First-principles data

Task: estimate the r2SCAN meta-GGA result for monoclinic Si<sub>2</sub>B<sub>2</sub>O<sub>7</sub> (C2).
Answer: V/N 11.1 A^3/atom

Q: What does r²SCAN+rVV10 give for KGeBr3 (P213)?
A: The E<sub>f</sub> is -1.13 eV atom⁻¹.

Q: What does r²SCAN+rVV10 give for LiGa2BrCl6 (P1)?
A: The V/N is 26.2 A^3/atom.

Q: What does HSE06 with spin-orbit coupling give for tetragonal potassium tetrafluoroiodate (I4/mcm)?
A: The offset of the smallest direct gap above the band gap from the HSE06 hybrid functional with spin-orbit interaction is 0.01 eV.

Task: estimate the HSE06 hybrid DFT result for Rb2PbO3 (Cmc21).
Answer: computed band gap 2.74 eV

Q: What does GGA-PBE give for SrTeO3 (P63mc)?
A: The density ρ is 3.83 g/cm^3, the energy above the lowest-energy combination of other phases is 59 meV atom⁻¹ and the cohesive energy is 4.56 eV atom⁻¹.
Experiment gives SrTeO3 (phase not stated) a density of 4.82 g/cm³.

Q: What does r2SCAN meta-GGA give for monoclinic Ba<sub>2</sub>SrTeO<sub>6</sub> (C2/m)?
A: The E<sub>f</sub> is -2.56 eV atom⁻¹.

Q: What does r2SCAN meta-GGA give for hexagonal Fe<sub>2</sub>WN<sub>3</sub> (P-6m2)?
A: The density ρ is 9.67 g/cm^3, the cohesive energy is 5.53 eV atom⁻¹ and the density of states at the Fermi level is 0.136 per eV per atom.

Task: estimate the GGA-PBE result for rhombohedral Gd<sub>2</sub>CSe (R-3m).
Answer: density ρ 8.02 g/cm^3, energy above the lowest-energy combination of other phases -44 meV atom⁻¹, cohesive energy 5.58 eV atom⁻¹ and density of states at the Fermi level 0.05 per eV per atom

Task: estimate the PET-MAD, by classical dynamics at 300 K result for monoclinic LiGaSi<sub>2</sub>O<sub>6</sub> (C2) (temperature: 800).
Answer: linear thermal expansivity at 300 K by molecular dynamics using a universal machine-learned force field 0.0 ppm/°C

Task: estimate the GGA-PBE result for tetragonal lithium hexafluoromolybdate(IV) (P4<sub>2</sub>/mnm).
Answer: density ρ 3.53 g/cm^3, energy above the lowest-energy combination of other phases -12 meV atom⁻¹, cohesive energy 4.52 eV atom⁻¹ and density of states at the Fermi level 0.53 per eV per atom

Task: estimate the r²SCAN+D3 result for orthorhombic LiCl·6H<sub>2</sub>O (Fmm2).
Answer: E<sub>f</sub> -1.15 eV atom⁻¹